Task: estimate the PBEsol on rescaled r²SCAN geometries result for one additional F atom incorporated in an amorphous Ti35Al15N50 matrix (in one cell, at the most stable site, with nearby atoms Al 1.82, Al 1.97, Ti 2.27 Å away, without zero-point energy) (remark: not checked against measurements; a learned potential made the glass).
Answer: solution energy per atom at the energetically most favourable site, relative to F2(g) -4.84 eV

Task: estimate the r2SCAN result for one additional F atom incorporated in an amorphous W2N matrix (ensemble average over cells, no zero-point contribution) (remark: not checked against measurements; the glass itself settled at a site, which makes this unsure; a most stable site has a host atom moved to another place, and a lower one may have been missed; a cell of the glass isn't fully settled; a learned potential made the glass).
Answer: solution energy per atom at the energetically most favourable site, relative to F2(g) -3.10 eV

Q: What does r2SCAN give for one additional H atom incorporated in an amorphous Ti35Al15N50 matrix (energetically most favourable site in one cell, with titanium neighbours 1.86, 1.89, 1.89 and 1.94 Å away, ZPVE omitted) (remark: not checked against measurements; a learned potential made the glass)?
A: The solution energy per atom at the energetically most favourable site, relative to H2(g) is -0.43 eV.

Task: estimate the PBEsol on rescaled r²SCAN geometries result for one additional O atom incorporated in an amorphous TaC matrix (one cell, most stable site, distances to neighboring Ta atoms 1.98, 2.12 and 2.25 Å, without ZPE correction) (remark: not checked against measurements; the glass itself settled at a site, which makes this unsure; a most stable site has a host atom moved to another place, and a lower one may have been missed; a learned potential made the glass).
Answer: solution energy per atom at the most stable site relative to triplet O2 gas -4.14 eV

Task: estimate the PBEsol on rescaled r²SCAN geometries result for one additional H atom incorporated in an amorphous Ti60Ni40 matrix (energetically most favourable site in one cell, with titanium neighbours 1.88, 1.90, 1.92 and 1.93 Å away, ZPVE omitted) (remark: the same calculation in r2SCAN missed its lab check on diffusion barriers; a learned potential made the glass).
Answer: solution energy per atom at the energetically most favourable site, relative to H2(g) -0.85 eV

Q: What does PBEsol on rescaled r²SCAN geometries give for an extra O atom in amorphous Ta4N (in one cell, at the most stable site, with nearby atoms Ta 2.11, Ta 2.12, Ta 2.14, Ta 2.16, Ta 2.20 Å away, without zero-point energy) (remark: not checked against measurements; a learned potential made the glass)?
A: The solution energy per atom at the most stable site relative to triplet O2 gas is -4.29 eV.

Task: estimate the PBEsol on rescaled r²SCAN geometries result for one additional H atom incorporated in an amorphous Pd78Cu6Si16 matrix (energetically most favourable site in one cell, with palladium neighbours 1.80, 1.84, 1.92 and 1.99 Å away, ZPVE omitted) (remark: the same calculation in r2SCAN missed its lab check on diffusion barriers; a learned potential made the glass).
Answer: solution energy per atom at the energetically most favourable site, relative to H2(g) -0.46 eV

Task: estimate the RPBE on rescaled r²SCAN geometries result for one additional B atom incorporated in an amorphous MoN matrix (in one cell, at the most stable site, with nearby atoms N 1.42, N 1.44, N 1.48, Mo 2.41, Mo 2.55, Mo 2.66 Å away, without zero-point energy) (remark: not checked against measurements; a learned potential made the glass).
Answer: solution energy at the most stable site (per atom, from α-rhombohedral B) -0.84 eV

Task: estimate the RPBE on rescaled r²SCAN geometries result for one additional O atom incorporated in an amorphous Ti35Si22N43 matrix (in one cell, at the most stable site, with nearby atoms Si 1.71, Ti 2.09, Ti 2.14, Ti 2.17, Ti 2.30 Å away, without zero-point energy) (remark: not checked against measurements; a site's energy may be too low, if the glass itself settled; a most stable site has a host atom moved to another place, and a lower one may have been missed; a learned potential made the glass).
Answer: solution energy per atom at the most stable site relative to triplet O2 gas -3.75 eV

Task: estimate the RPBE on rescaled r²SCAN geometries result for one additional O atom incorporated in an amorphous W4N matrix (energetically most favourable site in one cell, with tungsten neighbours 2.05, 2.06, 2.10 and 2.16 Å away, ZPVE omitted) (remark: not checked against measurements; a learned potential made the glass).
Answer: solution energy per atom at the most stable site relative to triplet O2 gas -2.37 eV

Task: estimate the r2SCAN result for one additional Cl atom incorporated in an amorphous Ti37Al27C36 matrix (in one cell, at the most stable site, with nearby atoms Al 2.34, Ti 2.58, Al 2.62, Al 2.69 Å away, without zero-point energy) (remark: not checked against measurements; a site's energy may be too low, if the glass itself settled; a most stable site has a host atom moved to another place, and a lower one may have been missed; a learned potential made the glass).
Answer: solution energy per atom at the energetically most favourable site, relative to Cl2(g) -0.45 eV

Q: What does RPBE on rescaled r²SCAN geometries give for one additional N atom incorporated in an amorphous Ti42Si8N50 matrix (energetically most favourable site in one cell, with titanium neighbours 2.00, 2.02, 2.05 and 2.12 Å away, ZPVE omitted) (remark: not checked against measurements; the glass itself settled at a site, which makes this unsure; a most stable site has a host atom moved to another place, and a lower one may have been missed; a learned potential made the glass)?
A: The solution energy per atom at the energetically most favourable site, relative to N2(g) is -1.56 eV.